We ran r2SCAN meta-GGA on the Ir-Mn-Al compound Ir₂MnAl (space group P4/mmm) and found that its magnetisation μ0M in r2SCAN is 0.00 T.
When K2CoSe2 (space group Ibam) is calculated with r2SCAN+rVV10, the formation energy is -1.0 eV/atom.
We ran r2SCAN meta-GGA on ScCrTe₃ (scandium chromium telluride) (space group Fddd) and found that its largest atomic moment is 3.18 μB, its magnetisation is 0.25 T and its lead of parallel spins over the best other order is 6 meV per magnetic atom.
We ran GGA-PBEsol on ordered PdIn₀.₅Ga₀.₅ (space group P6₃/mmc) and found that its magnetic moment is 0.0 μB/atom.